Computed values

AgC₆F₅ in Cmcm, No. 63 / r2SCAN+rVV10 / percentage change in lattice constant a for a volume change of 1% 0.42 / relative change in lattice constant b (%) for a volume expansion of 1% 0.27 / percent c-axis strain at 1% volumetric strain 0.30
ZrCo₃B₂ in P6/mmm, No. 191 / DFT-r2SCAN / percentage change in lattice constant a for a volume change of 1% 0.32 / percent c-axis strain at 1% volumetric strain 0.37
Zr2Al3C4 in P63/mmc / DFT-r2SCAN / percentage change in lattice constant a for a volume change of 1% 0.31 / percent c-axis strain at 1% volumetric strain 0.39
Nb₂Se₃ in P2₁/m, No. 11 / DFT-r2SCAN / percentage change in lattice constant a for a volume change of 1% 0.47 / relative change in lattice constant b (%) for a volume expansion of 1% 0.27 / percent c-axis strain at 1% volumetric strain 0.34
DyCo2Ge2 in I4/mmm / DFT-r2SCAN / percentage change in lattice constant a for a volume change of 1% 0.37 / percent c-axis strain at 1% volumetric strain 0.27
T-La₂CuO₄ in I4/mmm, No. 139 / DFT-r2SCAN / percentage change in lattice constant a for a volume change of 1% 0.35 / percent c-axis strain at 1% volumetric strain 0.31
ZrFe₆Ge₆ in P6/mmm, No. 191 / DFT-r2SCAN / percentage change in lattice constant a for a volume change of 1% 0.35 / percent c-axis strain at 1% volumetric strain 0.29
CaNiP₂O₇ in P1̄, No. 2 / r2SCAN+U / percentage change in lattice constant a for a volume change of 1% 0.40 / relative change in lattice constant b (%) for a volume expansion of 1% 0.32 / percent c-axis strain at 1% volumetric strain 0.25